[PBE] monoclinic TaCu (C2/m, No. 12), (010) biaxial strain, ε = +1%: density of states within about 0.2 eV of the Fermi level = 0.745 states/eV per atom, energy relative to the unstrained cell = 1.926 meV/atom, mean in-plane stress, positive in tension = 1.948 GPa